Simulation summary

crystal, symmetry, system, method, remark, result, expt.
NiAg₈In₅, Pm, -, DFT (r2SCAN), -, lattice constant a 3.129 Å; lattice constant b 4.596 Å; lattice constant c 18.17 Å, -
CuO, P42/mmc, "Ge substituting for O, 1 in 16", DFT (r2SCAN), -, lattice constant a 2.949 Å; lattice constant c 5.155 Å; mean distance from the doped site to its 4 nearest neighbours 2.257 Å; change in volume per atom 4.431 %, -
ZnMoO4, P21/c, "V substituting for Mo, 1 in 4", DFT (PBEsol), -, lattice constant a 5.960 Å; lattice constant b 10.15 Å; lattice constant c 11.73 Å; mean distance from the doped site to its 4 nearest neighbours 1.702 Å; change in volume per atom -1.574 %, -
TmNi₄Au, F4̄3m, -, DFT (PBEsol), -, lattice constant a 6.844 Å, "a = 6.967 Å (MgSnCu4 type, X-ray powder diffraction)"
Cd₂ZnO₃, Imm2, -, DFT (r2SCAN), -, lattice constant a 3.421 Å; lattice constant b 10.41 Å; lattice constant c 4.923 Å, -
SrNb₂V₂O₁₁, Cm, "substitutional tantalum impurity at the vanadium site (Ta_{V}) (site 1 of 2), 1-in-4 replacement", hybrid DFT (HSE06), -, lattice constant a 9.459 Å; lattice constant b 5.611 Å; lattice constant c 9.574 Å; mean distance from the doped site to its 4 nearest neighbours 1.838 Å; change in volume per atom 1.429 %, -
MnFe₂Ni₃, C2/m, -, DFT (r2SCAN), -, lattice constant a 8.250 Å; lattice constant b 2.581 Å; lattice constant c 7.174 Å; density 8.140 g/cm³; mean distance to the nearest neighbour 2.500 Å; β of the conventional cell 113.7 °, -
CaV₂O₅, Pmmn, "substitutional nitrogen impurity at the oxygen site (N_{O}) (next to 1 V), 1-in-20 replacement", hybrid DFT (HSE06), not the ground state, lattice constant a 3.564 Å; lattice constant b 11.32 Å; lattice constant c 5.014 Å; mean distance from the doped site to its nearest neighbour 1.568 Å; change in volume per atom -0.050 %, -
LiBa2AgP2, P-6m2, "Pd substituting for Li, 1 in 4", DFT (r2SCAN), -, lattice constant a 4.458 Å; lattice constant c 8.978 Å; mean distance from the doped site to its 3 nearest neighbours 2.569 Å; change in volume per atom -0.598 %, -
CrRh2Ni5, Pbam, -, DFT (r2SCAN), -, lattice constant a 5.058 Å; lattice constant b 10.12 Å; lattice constant c 3.556 Å, -
TiPtO4, I41md, "N substituting for O (next to 2 Pt and 1 Ti), 1 in 24", DFT (r2SCAN), -, lattice constant a 6.502 Å; lattice constant c 6.095 Å; mean distance from the doped site to its 3 nearest neighbours 2.003 Å; change in volume per atom 0.303 %, -
Ni5As2, C2/c, -, DFT (r2SCAN), -, lattice constant a 7.679 Å; lattice constant b 11.22 Å; lattice constant c 4.978 Å, -
Ba₂Au₃CuAs₄, C222, "substitutional phosphorus impurity at the arsenic site (PAs) (site 3 of 3), 1-in-12 replacement", DFT (PBEsol), -, lattice constant a 6.458 Å; lattice constant b 6.463 Å; lattice constant c 10.36 Å; mean distance from the doped site to its 5 nearest neighbours 2.452 Å; change in volume per atom -0.705 %, -
Zr₂Pd₂Ag₂InAl, P4̄m2, "substitutional tin impurity at the indium site (SnIn), 1-in-4 replacement", DFT (r2SCAN), -, lattice constant a 4.616 Å; lattice constant c 6.706 Å; mean distance from the doped site to its 14 nearest neighbours 3.079 Å; change in volume per atom 0.087 %, -
La₂Pd₃AuP₄, C222, "substitutional arsenic impurity at the phosphorus site (AsP) (site 2 of 3), 1-in-12 replacement", DFT (r2SCAN), -, lattice constant a 6.211 Å; lattice constant b 6.215 Å; lattice constant c 9.626 Å; mean distance from the doped site to its 4 nearest neighbours 2.512 Å; change in volume per atom 0.754 %, -
YNiIn, P-62m, -, DFT (r2SCAN), -, lattice constant a 7.434 Å; lattice constant c 3.767 Å; density 7.251 g/cm³; mean distance to the nearest neighbour 2.788 Å; mean distance from Y to its 11 nearest neighbours 3.100 Å, "a = 7.486, c = 3.784 Å (Fe2P type)"
B-Ta2O5, C2/c, "Se substituting for Ta, 1 in 12", DFT (r2SCAN), -, lattice constant a 12.82 Å; lattice constant b 4.897 Å; lattice constant c 5.521 Å; mean distance from the doped site to its 6 nearest neighbours 2.049 Å; change in volume per atom 0.365 %, -
Nb₄GeC₂Sb, P6̄m2, "substitutional aluminum impurity at the germanium site (AlGe), 1-in-4 replacement", DFT (r2SCAN), -, lattice constant a 3.286 Å; lattice constant c 12.98 Å; mean distance from the doped site to its 6 nearest neighbours 2.784 Å; change in volume per atom 0.140 %, -
GaAl3P2Sb2, Amm2, -, DFT (r2SCAN), -, lattice constant a 4.108 Å; lattice constant b 8.211 Å; lattice constant c 11.66 Å, -
angelellite (Fe₄As₂O₁₁), -, "substitutional manganese impurity at the iron site (MnFe) (site 2 of 2), 1-in-8 replacement", DFT (r2SCAN), not the ground state, lattice constant a 5.043 Å; lattice constant b 6.566 Å; lattice constant c 6.600 Å; mean distance from the doped site to its 6 nearest neighbours 2.018 Å; change in volume per atom -0.024 %, -
CaCuPtO₄, Imma, "substitutional silver impurity at the copper site (AgCu), 1-in-4 replacement", DFT (r2SCAN), -, lattice constant a 6.055 Å; lattice constant b 6.258 Å; lattice constant c 9.677 Å; mean distance from the doped site to its 4 nearest neighbours 2.227 Å; change in volume per atom 2.385 %, -
A15 Ta₃Au, -, "substitutional scandium impurity at the tantalum site (ScTa), x_Sc = 4.17%", DFT (r2SCAN), -, lattice constant a 5.216 Å; mean distance from the doped site to its 14 nearest neighbours 3.050 Å; change in volume per atom 0.317 %, -
8H-ZnS, P63mc, "Ir substituting for Zn (site 4 of 4), 1 in 24", hybrid DFT (HSE06), -, lattice constant a 3.837 Å; lattice constant c 25.09 Å; mean distance from the doped site to its 4 nearest neighbours 2.372 Å; change in volume per atom 0.169 %, -
Ba₂PdAu₃Ga₄, P4̄m2, -, DFT (r2SCAN), -, lattice constant a 4.610 Å; lattice constant c 10.55 Å, -